First-principles data

When the Ta-Ag compound Ta2Ag [I4/mmm] is calculated with PBEsol (remark: without LO-TO splitting), the highest optical phonon frequency at Γ is 177 cm⁻¹. When F [Fmmm] (P = 1 GPa) is calculated with rVV10 (remark: without LO-TO splitting), the highest optical phonon frequency at Γ is 917 cm⁻¹. When the Ti-Cu-In compound Ti2CuIn [P4/mmm] is calculated with HSE12s (remark: without LO-TO splitting), the highest optical phonon frequency at Γ is 274 cm⁻¹. We ran PBEsol on the Ba-Mg-Ga-Sn compound BaMg4Ga2Sn [P4/mmm] (remark: without LO-TO splitting) and found that its highest optical phonon frequency at Γ is 243 cm⁻¹. We ran PBEsol on Lu2Si2O7 [C2/m] (P = 12 GPa) (remark: without LO-TO splitting) and found that its highest optical phonon frequency at Γ is 1120 cm⁻¹. When Sr2HfO4 [Pbam] (-3% biaxial strain in the (001) plane) is calculated with PET-OMat-S (machine-learned potential) (remark: without LO-TO splitting), the highest optical phonon frequency at Γ is 647 cm⁻¹. When ordered Hg0.5Zn0.5Te [I-42d] is calculated with PBEsol (remark: without LO-TO splitting), the highest optical phonon frequency at Γ is 183 cm⁻¹. When yttrium hafnium phosphide (Y2HfP3) [I4/mmm] is calculated with PBEsol (remark: without LO-TO splitting), the highest optical phonon frequency at Γ is 342 cm⁻¹. We ran rVV10 on tin indium selenide (SnIn2Se4) [R-3m] (remark: without LO-TO splitting) and found that its highest optical phonon frequency at Γ is 180 cm⁻¹. We ran PBEsol on the Nb-Au-Al compound NbAuAl2 [P4/mmm] (remark: without LO-TO splitting) and found that its highest optical phonon frequency at Γ is 328 cm⁻¹. We ran r2SCAN on SrZrPd2 [P4/mmm] (-1.5% biaxial strain in the (001) plane) (remark: doubtful: the k-mesh, or the interpolation on it, may be too coarse; without LO-TO splitting) and found that its highest optical phonon frequency at Γ is 179 cm⁻¹. We ran LDA on the Hf-Ti-Zn-Ga compound HfTiZnGa [I-4m2] (remark: without LO-TO splitting) and found that its highest optical phonon frequency at Γ is 261 cm⁻¹. We ran r2SCAN on NbP2 [C2/m] (-1% biaxial strain in the (001) plane) (remark: without LO-TO splitting) and found that its highest optical phonon frequency at Γ is 445 cm⁻¹. When Rb2VCl3F [Immm] (+2.4% uniaxial strain along [001]) is calculated with PBEsol (remark: not the ground state; without LO-TO splitting), the highest optical phonon frequency at Γ is 349 cm⁻¹. We ran PBEsol on the Sr-Ca-Ga compound SrCa2Ga4 [Immm] (biaxial ε_∥ = +3.6%, (001) plane) (remark: doubtful: the k-mesh, or the interpolation on it, may be too coarse; without LO-TO splitting) and found that its highest optical phonon frequency at Γ is 205 cm⁻¹. When the Mg-Au-Cu compound Mg2AuCu3 [R-3m] is calculated with SevenNet-0 (machine-learned potential) (remark: without LO-TO splitting), the highest optical phonon frequency at Γ is 296 cm⁻¹.